DFT-HSE06 predicts that LaAu3O6 (P-3m1) has a computed band gap of 3.03 eV. DFT-PBEsol predicts that monoclinic Au11Cu2K3 (P2_1/m, monoclinic) has a computed band gap of 0.00 eV.